{"compound": "CaCrMoO6", "space_group": "Cm, no. 8", "method": "DFT (r2SCAN)", "remark": "doubtful: the cell and its end members may not have kept one structure", "ΔH_mix relative to CaCr2O6 (C2/m) and CaMo2O6 (C2/m) [meV per atom]": -34.14}